Simulation summary

CdSn$_{3}$O$_{4}$ (cadmium tin oxide) in P2$_{1}$/m, neutral antisite Sn on the Cd sublattice, 32-atom cell, from the pure elements | HSE06 (remark: doubtful: it includes the strain energy of another functional's geometry) | defect formation enthalpy ΔH$_{f}$: -1.37 eV
CsCu$_{4}$S$_{3}$ (cesium copper sulfide) in P4/mmm, neutral O interstitial, 32-atom cell, from the pure elements | SevenNet-l3i5 (machine-learned potential) | defect formation enthalpy ΔH$_{f}$: -0.76 eV
Sn2Si9C in P3m1, neutral Si interstitial, 36-atom cell, from the pure elements | r²SCAN | defect formation enthalpy ΔH$_{f}$: 2.29 eV
MgSn4ZnO6, neutral Mg-on-Sn antisite (site 3 of 4) in a sheet, 36-atom cell, from the pure elements | PBEsol | defect formation enthalpy ΔH$_{f}$: -2.11 eV
Mg$_{8}$Pd$_{2}$Sn$_{3}$ intermetallic in Cmmm, neutral Mg monovacancy (9-fold site), 26-atom cell, from the pure elements | r²SCAN | defect formation enthalpy ΔH$_{f}$: 0.76 eV
YZr$_{4}$O$_{9}$ (yttrium zirconium oxide) in P1, neutral O monovacancy (site 2 of 9), 28-atom cell, from the pure elements | r²SCAN | defect formation enthalpy ΔH$_{f}$: 5.66 eV
PdAl$_{3}$ intermetallic in Pnma, neutral Al monovacancy (site 2 of 2), 32-atom cell, Pd-rich | MACE-MPA-0 (machine-learned potential) | defect formation enthalpy ΔH$_{f}$: 0.47 eV
CuIn2S2Se2 in C2, neutral Se-on-Cu antisite, 35-atom cell, from the pure elements | LDA (remark: doubtful: it includes the strain energy of another functional's geometry) | defect formation enthalpy ΔH$_{f}$: 0.99 eV